{"formula": "ordered Sn0.5Ge0.4Si0.1", "sg": "Cm", "case": "Sb at the Sn position (site 5 of 5), 4% Sb doping", "xc": "DFT (r2SCAN)", "cell length a [Å]": 14.28, "cell length b [Å]": 4.327, "lattice constant c [Å]": 10.57, "average of the 4 shortest interatomic distances from the doping site [Å]": 2.713, "relative change in mean atomic volume [%]": 0.693}